Calculated properties

LAK on r2SCAN geometries gives an O atom (bonded to 1 Ga and 2 Zn; to 1 Ga and 3 Zn without the defect; 2.73 Å from the defect) at an O vacancy holding one H (charge +1; as H on metal; the missing O was bonded to 1 Ga and 2 Zn; nearest metals Zn at 1.7 Å, Zn at 1.8 Å, Ga at 2.6 Å, Zn at 3.1 Å and Ga at 3.2 Å) in amorphous 1:1:2 indium-gallium-zinc oxide (remark: such values missed their lab check; a learned potential made the glass) an electric quadrupole coupling constant C_Q of the O-17 nucleus of -2.87 MHz.
HSE06 on r2SCAN geometries gives an O atom (bonded to 3 In and 1 Zn; to 2 In and 1 Zn without the defect; 3.22 Å from the defect) at interstitial H (charge -1; as H on metal; nearest metals Zn at 1.7 Å, In at 1.8 Å, Zn at 2.9 Å, In at 3.2 Å and Ga at 3.3 Å) in low-density a-InGaZnO4 model with ρ = 4.75 g·cm⁻³ (remark: such values missed their lab check; a learned potential made the glass; usually not the lowest form at this charge; the sign means little, as η is near 1) an electric quadrupole coupling constant C_Q of the O-17 nucleus of 1.62 MHz.
r2SCAN predicts that an O atom (bonded to 3 In; 3.66 Å from the defect) at interstitial H (charge -1; as a hydroxyl; nearest metals Ga at 2.3 Å, In at 2.4 Å, In at 2.6 Å, Zn at 2.7 Å and In at 2.7 Å) in amorphous 4:1:1 indium-gallium-zinc oxide (remark: such values missed their lab check; a learned potential made the glass; metals trap two of the electrons, and in HSE06 such forms are almost never as stable as charge +1) has an electric quadrupole coupling constant C_Q of the O-17 nucleus of 5.20 MHz and an EFG tensor asymmetry of 0.74.
LAK on r2SCAN geometries gives an O atom (bonded to 2 In and 1 Ga; 2.98 Å from the defect) at interstitial H (charge -1; as a hydroxyl; nearest metals Ga at 2.4 Å, In at 2.8 Å, In at 2.9 Å, In at 3.1 Å and Ga at 3.1 Å) in amorphous 3:2:1 indium-gallium-zinc oxide (remark: such values missed their lab check; a learned potential made the glass; metals trap two of the electrons, and in HSE06 such forms are almost never as stable as charge +1; includes a lasting rearrangement of the glass) an electric quadrupole coupling constant C_Q of the O-17 nucleus of 5.69 MHz.
r2SCAN predicts that an O atom (bonded to 3 In and 1 Zn; 3.70 Å from the defect) at interstitial H (charge -1; as a hydroxyl; nearest metals In at 2.5 Å, In at 2.6 Å, Zn at 2.6 Å, Zn at 2.7 Å and In at 2.9 Å) in amorphous In-Ga-Zn oxide (In:Ga:Zn = 5:1:6) (remark: such values missed their lab check; a learned potential made the glass; it may ionize in a larger cell; metals trap two of the electrons, and in HSE06 such forms are almost never as stable as charge +1; includes a lasting rearrangement of the glass) has an electric quadrupole coupling constant C_Q of the O-17 nucleus of 2.35 MHz and an EFG tensor asymmetry of 0.32.
LAK on r2SCAN geometries gives an O atom (bonded to 3 In at 2.07 to 2.13 Å) in amorphous In-Ga-Zn oxide (In:Ga:Zn = 10:1:1) (defect-free, quenched sample 3) (remark: such values missed their lab check; a learned potential made the glass) an electric quadrupole coupling constant C_Q of the O-17 nucleus of 3.37 MHz.
r2SCAN gives an O atom (bonded to 1 In and 3 Zn at 1.94 to 2.12 Å) in amorphous 2:1:3 indium-gallium-zinc oxide (defect-free, melt-quenched sample 1) (remark: such values missed their lab check; a learned potential made the glass) an electric quadrupole coupling constant C_Q of the O-17 nucleus of 3.79 MHz and an EFG tensor asymmetry of 0.71.
r2SCAN with semicore states gives an O atom (bonded to 4 Zn at 1.94 to 1.99 Å) in amorphous 1:3:6 indium-gallium-zinc oxide (defect-free, melt-quenched sample 2) (remark: such values missed their lab check; a learned potential made the glass) an electric quadrupole coupling constant C_Q of the O-17 nucleus of 1.36 MHz.
r2SCAN predicts that an O atom (bonded to 1 Ga and 2 Zn at 1.79 to 1.94 Å) (the lower in coupling of 2 such) in amorphous 3:1:1 indium-gallium-zinc oxide (defect-free, melt-quenched sample 4) (remark: such values missed their lab check; a learned potential made the glass) has an electric quadrupole coupling constant C_Q of the O-17 nucleus of 4.50 MHz and an EFG tensor asymmetry of 0.79.
LAK on r2SCAN geometries predicts that an O atom (bonded to 3 In; 3.02 Å from the defect) at an O vacancy (charge 0; the missing O was bonded to 1 In, 1 Ga and 1 Zn; nearest metals Ga at 1.4 Å, In at 1.8 Å, Zn at 2.0 Å, In at 3.6 Å and In at 3.8 Å) in amorphous 2:1:1 indium-gallium-zinc oxide (remark: such values missed their lab check; a learned potential made the glass) has an electric quadrupole coupling constant C_Q of the O-17 nucleus of 4.57 MHz.
r2SCAN predicts that an O atom (bonded to 1 In, 1 Ga and 1 Zn; 3.62 Å from the defect) at interstitial H (charge +1; as a hydroxyl; nearest metals Zn at 2.3 Å, Zn at 2.4 Å, Zn at 2.5 Å, Zn at 2.6 Å and In at 2.7 Å) in amorphous In-Ga-Zn oxide (In:Ga:Zn = 1:1:4) (remark: such values missed their lab check; a learned potential made the glass) has an electric quadrupole coupling constant C_Q of the O-17 nucleus of 5.63 MHz and an EFG tensor asymmetry of 0.33.
r2SCAN predicts that an O atom (bonded to 2 In and 1 Ga; 2.60 Å from the defect) at an O vacancy holding two H (charge 0; as two H on metals; the missing O was bonded to 1 In and 2 Ga; nearest metals Ga at 1.9 Å, Ga at 2.0 Å, In at 2.2 Å, In at 3.5 Å and Ga at 3.7 Å) in amorphous In-Ga oxide (In:Ga = 1:1) (remark: such values missed their lab check; a learned potential made the glass) has an electric quadrupole coupling constant C_Q of the O-17 nucleus of 5.12 MHz and an EFG tensor asymmetry of 0.50.